DFT results

crystal, space group, case, method, result
InAl2P3, "I-4m2, no. 119", at p = 8 GPa, PET-OMAD-S (machine-learned potential), directionally averaged lattice thermal conductivity κL at room temperature 17.90 W/(m K); lattice thermal conductivity κ⊥ (normal to c) at room temperature 21.31 W/(m K); mean κ_lat of the monoisotopic crystal at room temperature 17.92 W/(m K)
SrCu3Zn2, "P6/mmm, no. 191", -, PBEsol, heat of formation -0.13 eV per atom